formula	system	functional	remark	C_Q (e²qQ/h) of ⁶⁷Zn [MHz]
a-InGaZnO$_4$ (cooling rate 3 K/ps)	Zn atom (bonded to 4 O; 2.94 Å from the defect) at interstitial H (charge -1; as a hydroxyl; nearest metals Ga at 2.4 Å, Zn at 2.5 Å, Zn at 2.9 Å, Zn at 2.9 Å and Ga at 3.1 Å)	LAK on r2SCAN geometries	such values missed their lab check; a learned potential made the glass; metals trap two of the electrons, and in HSE06 such forms are almost never as stable as charge +1	36.6